{"formula": "WTaS4", "case": "sheet", "xc": "MS2", "WF [eV]": 6.00}
{"formula": "WSnSe4", "case": "sheet", "xc": "PBEsol", "WF [eV]": 5.15}
{"formula": "SnGeBi4S8", "case": "sheet", "xc": "optB88-vdW", "remark": "doubtful", "WF [eV]": 6.40}
{"formula": "Ta2SiSe2", "case": "atomically thin sheet", "xc": "PBE+rVV10L", "WF [eV]": 4.77}